Simulation summary

formula; space group; system; theory; remark; result; experimental value
RbClF; I4/mmm; (100) surface, 7.9 Å film; rSCAN; doubtful: it includes the strain energy of another functional's geometry; surface formation energy 0.33 J/m2; -
L12 Ni3Sn; -; zirconium dopant on a nickel site, 1 of 24 replaced; hybrid DFT (HSE06); -; substitution energy E_sub -0.07 eV; -
Ni6InSb; P4/mmm; Mn substituting for Ni (next to 4 In and 8 Ni), 1 in 24; DFT (PBEsol); -; "D(E) averaged from about 0.4 eV below to about 0.4 eV above EF 0.668 states/eV per atom; spin polarisation in the vicinity of the Fermi level -8.66 %; total magnetic moment per cell 4.566 Bohr magnetons; max. atomic spin moment ms 3.397 Bohr magnetons"; -
hexagonal Na3P; P63/mmc; -; DFT (r2SCAN); -; "unit-cell parameter a 4.917 angstrom; lattice parameter c 8.761 angstrom; crystal density 1.809 g/cm^3; mean nearest-neighbour (NN) spacing 2.869 angstrom; min. internuclear distance 2.839 angstrom"; a = 4.99, c = 8.814 Å (Na3As type), density 1.74 g/cm³ (Na3As type, 298 K)
(11-20)-oriented Ru2IrCo4 surface; R3m, no. 160; 5.2 Å thick film; MACE-MPA-0 (machine-learned potential); -; surface formation energy 2.39 J/m2; -
(110)-oriented Pd5Sn2 surface; Ibam, no. 72; 11.5 Å thick film; HISS; -; D(E) averaged from about 0.2 eV below to about 0.2 eV above EF 0.324 states/eV per atom; -
Cd4Zn4SSe7; Pm; Hg substituting for Cd (site 4 of 4), 1 in 8; DFT (r2SCAN); -; "unit-cell parameter a 6.766 angstrom; lattice constant b 4.114 angstrom; lattice parameter c 14.51 angstrom; mean dopant–neighbour distance over the 4 closest atoms 2.653 angstrom; relative variation of the volume per atom 0.149 %"; -
YWO4; Cmmm; (010) surface, 13.8 Å film; DFT (r2SCAN); -; work function φ 3.81 eV; -
(110)-oriented Y5CuIn4 surface; P4/mmm, no. 123; 9.9 Å thick film; DFT (r2SCAN); -; work function φ 3.47 eV; -
(100)-oriented Rh3Sn4 surface; C2/m, no. 12; 18.8 Å thick film; hybrid DFT (HSE06); -; work function φ 4.20 eV; -
Rb3CoH6; Fm-3m; neutral Rb interstitial, 40-atom cell; DFT (PBEsol); -; largest atomic shift in the host crystal 0.662 angstrom; -
PtSSe; C2/m, no. 12; -; r²SCAN+D3(BJ); -; volume per atom 20.0 Å³ per atom; -
YGeS; I4/mmm, no. 139; -; DFT (PBEsol); -; volume per atom 20.2 Å³ per atom; -
In4P2AsSb; P3m1; Zn substituting for In (next to 3 P and 1 Sb), 1 in 16; DFT (r2SCAN); doubtful: the moment doesn't fit the electron count, so bands are partly filled on this k-mesh; "total magnetic moment per cell 0.556 Bohr magnetons; max. atomic spin moment ms 0.079 Bohr magnetons"; -
HfTa4Si3; I4/mcm, no. 140; -; PET-OMat-S (machine-learned potential); -; lowest Γ-point phonon frequency excluding acoustic modes (imaginary reported as negative) 87.41 cm-1; -
(110)-oriented Sc3Au2Cu surface; P4/mmm, no. 123; 4.7 Å thick film; HSE12s; -; theoretical energy gap 0.00 eV; -
Ca2AgAl7; P4mm, no. 99; -; DFT (PBEsol); -; D(E) averaged from about 0.4 eV below to about 0.4 eV above EF 0.263 states/eV per atom; -
Sb2SSeTe; C2/m, no. 12; -; rVV10; -; lowest Γ-point phonon frequency excluding acoustic modes (imaginary reported as negative) 40.71 cm-1; -
Cs3TeO3F3; R3, no. 146; nitrogen dopant on an oxygen site, 1 of 9 replaced; hybrid DFT (HSE06); -; substitution energy E_sub 4.97 eV; -
TaMo2CrN2; P4mm, no. 99; niobium dopant on a tantalum site, 1 of 4 replaced; DFT (PBEsol); -; substitution energy E_sub 0.03 eV; -
Ta2Mo3; I4/mmm; V substituting for Mo (14-fold site), 1 in 15; DFT (PBEsol); -; D(E) averaged from about 0.4 eV below to about 0.4 eV above EF 0.611 states/eV per atom; -
TiIrP; P-62m; -; DFT (PBEsol); without LO-TO splitting; highest phonon wavenumber at q = 0 (without LO–TO splitting) 424 cm-1; -
LiNbO3-type LiTaO3; -; arsenic dopant on a tantalum site, 1 of 8 replaced; revTPSS; doubtful: it includes the strain energy of another functional's geometry; substitution energy E_sub 6.20 eV; -
(100)-oriented CaZrP surface; P4/nmm, no. 129; 10.2 Å thick film; hybrid DFT (HSE06); -; work function φ 3.46 eV; -